Computed values

Crystal  System  Theory  Remark  Result
gallium dangling bond back-bonded to three nitrogen atoms near the interface of SiO$_2$ on polar Al$_{0.25}$Ga$_{0.75}$N faces  0.6 Å into the Al0.25Ga0.75N from interface 1, the metal face, (0001), of Al0.25Ga0.75N against SiO2, total charge 0, reaction: among the atoms of Ga-H + H′2, a step that breaks Ga-H and H-H and forms Ga-O and H-H  RPBE  one path at one site in one model; the H2 is bound to the site; not checked against measurements  initial state (IS) energy with the noninteracting neutral passivated defect and H$_2$ gas molecule as the reference 0.09 eV
N dangling bond (backed by three Ga) near the interface of SiO$_2$ on the polar faces of GaN  0.9 Å into the GaN from interface 2, the N face, (000-1), of GaN against SiO2, total charge 0, reaction: N-H + H′2 → N-H′ + HH′  RPBE  one path at one site in one model; not checked against measurements  initial state (IS) energy with the noninteracting neutral passivated defect and H$_2$ gas molecule as the reference 0.20 eV; transition-state energy E$_{TS}$ referenced to the isolated neutral passivated dangling bond and H$_2$(g) 2.84 eV; final-state energy relative to the isolated neutral passivated site and gas-phase H$_2$ 0.20 eV